PBE0-D3(BJ) gives the gas-phase reaction GeCl4(PH3) → GeCl4 + PH3 (remark: a ligand is only loosely held) a Ge-P distance to the leaving ligand in the reactant of 4.079 Å, a total Wiberg-Mayer bond order to the leaving ligand of 0.00, a Bader charge on the leaving ligand in the reactant of 0.01 e and an electronic dissociation energy to unrelaxed fragments of 10 kJ/mol.